Calculated properties

LiBa$_2$GaS$_4$ (P2$_1$/m, no. 11) by r2SCAN+rVV10 => average on-site IFC (Li) 45 N/m, average on-site IFC (Ba) 72 N/m, average on-site IFC (Ga) 184 N/m, average on-site IFC (S) 102 N/m
Ca$_3$Mo$_2$Si$_3$O$_{12}$ (Ia$\bar{3}$d, no. 230) by r2SCAN+U => average on-site IFC (Ca) 127 N/m, average on-site IFC (Mo) 400 N/m, average on-site IFC (Si) 689 N/m, average on-site IFC (O) 281 N/m
BaPt4Ge12 (Im-3) by r2SCAN => average on-site IFC (Ba) 84 N/m, average on-site IFC (Pt) 176 N/m, average on-site IFC (Ge) 108 N/m
Al$_2$SeS$_2$ (C2/m, no. 12) by r2SCAN+rVV10 => average on-site IFC (Al) 172 N/m, average on-site IFC (Se) 128 N/m, average on-site IFC (S) 160 N/m
α′-AlH$_3$ by r2SCAN => average on-site IFC (Al) 233 N/m, average on-site IFC (H) 93 N/m
Hf$_4$AlC$_3$ (P6$_3$/mmc, no. 194) by r2SCAN => average on-site IFC (Hf) 280 N/m, average on-site IFC (Al) 78 N/m, average on-site IFC (C) 239 N/m
Cu$_3$TaSe$_3$S (R3m, no. 160) by r2SCAN => average on-site IFC (Cu) 75 N/m, average on-site IFC (Ta) 387 N/m, average on-site IFC (Se) 150 N/m, average on-site IFC (S) 167 N/m
Na$_2$UTeO$_7$ (Ama2, no. 40) by r2SCAN => average on-site IFC (Na) 41 N/m, average on-site IFC (U) 694 N/m, average on-site IFC (Te) 725 N/m, average on-site IFC (O) 216 N/m
Pd$_5$InP (P4/mmm, no. 123) by r2SCAN => average on-site IFC (Pd) 137 N/m, average on-site IFC (In) 117 N/m, average on-site IFC (P) 153 N/m
Zn$_2$CoTeO$_6$ (C2/c, no. 15) by r2SCAN+U => average on-site IFC (Zn) 177 N/m, average on-site IFC (Co) 182 N/m, average on-site IFC (Te) 713 N/m, average on-site IFC (O) 234 N/m
Ca$_3$Al$_2$O$_6$ (I4/mmm, no. 139) by r2SCAN => average on-site IFC (Ca) 136 N/m, average on-site IFC (Al) 379 N/m, average on-site IFC (O) 211 N/m
Heusler Co$_2$MnSi by r2SCAN => average on-site IFC (Co) 207 N/m, average on-site IFC (Mn) 235 N/m, average on-site IFC (Si) 168 N/m
Pb$_2$WO$_5$ (C2/m, no. 12) by r2SCAN => average on-site IFC (Pb) 113 N/m, average on-site IFC (W) 1039 N/m, average on-site IFC (O) 225 N/m
Ca$_2$HfWO$_6$ (P2$_1$/c, no. 14) by r2SCAN+U => average on-site IFC (Ca) 116 N/m, average on-site IFC (Hf) 387 N/m, average on-site IFC (W) 473 N/m, average on-site IFC (O) 193 N/m
EuBi2S4 (Pnma) by r2SCAN => average on-site IFC (Eu) 63 N/m, average on-site IFC (Bi) 84 N/m, average on-site IFC (S) 75 N/m
ordered CuGaTe$_{1.5}$S$_{0.5}$ (C2, no. 5) by r2SCAN+rVV10 => average on-site IFC (Cu) 70 N/m, average on-site IFC (Ga) 135 N/m, average on-site IFC (Te) 139 N/m, average on-site IFC (S) 147 N/m
CoMnP$_2$O$_7$ (P1, no. 1) by r2SCAN+U => average on-site IFC (Co) 160 N/m, average on-site IFC (Mn) 134 N/m, average on-site IFC (P) 998 N/m, average on-site IFC (O) 359 N/m
GeO (P212121) by r2SCAN => average on-site IFC (Ge) 199 N/m, average on-site IFC (O) 174 N/m
GaGeSe (R-3m) by r2SCAN+rVV10 => average on-site IFC (Ga) 143 N/m, average on-site IFC (Ge) 217 N/m, average on-site IFC (Se) 116 N/m
Al4Sb3As (P-43m) by r2SCAN+rVV10 => average on-site IFC (Al) 138 N/m, average on-site IFC (Sb) 155 N/m, average on-site IFC (As) 149 N/m
K4MnBr6 (R-3c) by r2SCAN+U+rVV10 => average on-site IFC (K) 29 N/m, average on-site IFC (Mn) 69 N/m, average on-site IFC (Br) 43 N/m
ordered Cs$_{0.5}$Li$_{0.5}$F (C2/c, no. 15) by r2SCAN => average on-site IFC (Cs) 41 N/m, average on-site IFC (Li) 93 N/m, average on-site IFC (F) 63 N/m
Ba$_6$Y$_2$W$_3$O$_{18}$ (R$\bar{3}$m, no. 166) by r2SCAN => average on-site IFC (Ba) 90 N/m, average on-site IFC (Y) 268 N/m, average on-site IFC (W) 638 N/m, average on-site IFC (O) 190 N/m
CsEuSiS4 (P212121) by r2SCAN+rVV10 => average on-site IFC (Cs) 27 N/m, average on-site IFC (Eu) 108 N/m, average on-site IFC (Si) 295 N/m, average on-site IFC (S) 129 N/m
BaY$_2$Te$_4$ (Pnma, no. 62) by r2SCAN+rVV10 => average on-site IFC (Ba) 54 N/m, average on-site IFC (Y) 99 N/m, average on-site IFC (Te) 79 N/m
Ca$_2$Zn(BO$_3$)$_2$ (C2/m, no. 12) by r2SCAN => average on-site IFC (Ca) 110 N/m, average on-site IFC (Zn) 147 N/m, average on-site IFC (B) 624 N/m, average on-site IFC (O) 305 N/m
SrCa2V2O8 (R-3) by r2SCAN => average on-site IFC (Sr) 86 N/m, average on-site IFC (Ca) 110 N/m, average on-site IFC (V) 818 N/m, average on-site IFC (O) 232 N/m
double perovskite Bi$_2$FeCrO$_6$ by r2SCAN+U => average on-site IFC (Bi) 170 N/m, average on-site IFC (Fe) 225 N/m, average on-site IFC (Cr) 330 N/m, average on-site IFC (O) 162 N/m
SrAl2(PO4)2F2 (P212121) by r2SCAN => average on-site IFC (Sr) 117 N/m, average on-site IFC (Al) 345 N/m, average on-site IFC (P) 1048 N/m, average on-site IFC (O) 376 N/m, average on-site IFC (F) 182 N/m
MnFeS2 (P-4m2) by r2SCAN+rVV10 => average on-site IFC (Mn) 142 N/m, average on-site IFC (Fe) 116 N/m, average on-site IFC (S) 131 N/m
Ba$_3$In$_2$As$_4$ (C2/m, no. 12) by r2SCAN+rVV10 => average on-site IFC (Ba) 60 N/m, average on-site IFC (In) 103 N/m, average on-site IFC (As) 85 N/m
AgRuTeO6 (P-31c) by r2SCAN => average on-site IFC (Ag) 57 N/m, average on-site IFC (Ru) 551 N/m, average on-site IFC (Te) 588 N/m, average on-site IFC (O) 213 N/m